Within r2SCAN meta-GGA, a neutral Na_{i} center in LaNa3Cl6 [R-3] (30 atoms per supercell) is found to have a largest shift of a host atom of 2.495 Å.
A neutral O_{i} center in Rh7Cr [Fm-3m] (32 atoms per supercell) was studied in r2SCAN meta-GGA, where its largest shift of a host atom equals 0.412 Å.
Within r2SCAN meta-GGA, a neutral In_{i} center in Al4Ga3InN8 [P1] (32 atoms per supercell) (remark: doubtful: the result may have an error that comes from the set-up or the analysis) is found to have a largest shift of a host atom of 3.968 Å.
A neutral O_{i} center in Ga2BaSi2 [Cmcm] (30 atoms per supercell) was studied in r2SCAN meta-GGA, where its largest shift of a host atom equals 0.349 Å.
Within r2SCAN meta-GGA, a neutral P_{i} center in Al2InN2P [Cm] (36 atoms per supercell) is found to have a largest shift of a host atom of 0.995 Å.
Within r2SCAN meta-GGA, a neutral V_{Ta} center (17-fold site) in Ta5BGe3 [P63/mcm] (36 atoms per supercell) is found to have a largest shift of a host atom of 0.291 Å.
A neutral V_{Mg} center in Au4YMg2Sr [R-3m] (32 atoms per supercell) was studied in r2SCAN meta-GGA (remark: doubtful: a reported test of magnetic order or of stability may not show what is said of it), where its largest shift of a host atom equals 0.959 Å.
A neutral V_{Sr} center (11-fold site) in Sr6SiSn2 [P31m] (27 atoms per supercell) was studied in r2SCAN meta-GGA, where its largest shift of a host atom equals 3.186 Å.
A neutral Co_{i} center in Ga5CoU [P4/mmm] (28 atoms per supercell) was studied in DFT (PBEsol), where its largest shift of a host atom equals 0.039 Å.
A neutral P-on-Hg antisite in Sr2HgPBi [P21/m] (30-atom cell) was studied in r2SCAN meta-GGA, where its largest shift of a host atom equals 0.340 Å.
A neutral Cu interstitial in MgZn2Se3 [I-4m2] (30-atom cell) was studied in r2SCAN meta-GGA, where its largest shift of a host atom equals 0.102 Å.
A neutral Sn_{i} center in BiSn5Mg6 [C2/m] (24 atoms per supercell) was studied in r2SCAN meta-GGA, where its largest shift of a host atom equals 0.807 Å.
A neutral Ca interstitial in Ca2Ag [Pnma] (24-atom cell) was studied in r2SCAN meta-GGA, where its largest shift of a host atom equals 0.678 Å.
Within r2SCAN meta-GGA, a neutral B interstitial in YbNi2Ge2 [I4/mmm] (25-atom cell) is found to have a largest shift of a host atom of 0.414 Å.
Within r2SCAN meta-GGA, a neutral v_{Se} center (next to 1 Fe and 2 V) in GaFeV3Se8 [R3m] (26 atoms per supercell) (remark: doubtful: the cells may differ in a second way, such as a distortion that only some of them made, so their differences needn't come from the stated change) is found to have a largest shift of a host atom of 0.441 Å.
A neutral Co-on-La antisite in La2CoNiN [P4/mmm] (30-atom cell) was studied in r2SCAN meta-GGA (remark: doubtful: the cell's symmetry or starting geometry may have kept it from a lower structure), where its largest shift of a host atom equals 0.525 Å.
Within r2SCAN meta-GGA, a neutral Cs_{i} center in SrCsF3 [P4/mbm] (30 atoms per supercell) is found to have a largest shift of a host atom of 1.457 Å.
Within r2SCAN meta-GGA, a neutral V_{Sr} center in GaYSr [P4/nmm] (24 atoms per supercell) is found to have a largest shift of a host atom of 0.248 Å.
Within r2SCAN meta-GGA, a neutral V_{Ti} center (6-fold site) in Al6Ti7 [R-3m] (52 atoms per supercell) is found to have a largest shift of a host atom of 0.159 Å.
A neutral Se interstitial in 2H-VSe2 [P63/mmc] (24-atom cell) was studied in r2SCAN+D3(BJ), where its largest shift of a host atom equals 0.258 Å.
A neutral W_{Mo} center in MoW3TaN5 [P3m1] (40 atoms per supercell) was studied in r2SCAN meta-GGA (remark: doubtful: the cells may differ in a second way, such as a distortion that only some of them made, so their differences needn't come from the stated change), where its largest shift of a host atom equals 0.129 Å.
Within r2SCAN meta-GGA, a neutral Zn_{i} center in ZnLaSi [P63/mmc] (24 atoms per supercell) is found to have a largest shift of a host atom of 0.632 Å.
Within r2SCAN meta-GGA, a neutral V_{Pt} center (site 4 of 5) in Pt8Y2P [Cm] (33 atoms per supercell) is found to have a largest shift of a host atom of 0.233 Å.
Within r2SCAN meta-GGA, a neutral O interstitial in K2H2FeOF5 [C2/c] (44-atom cell) is found to have a largest shift of a host atom of 0.705 Å.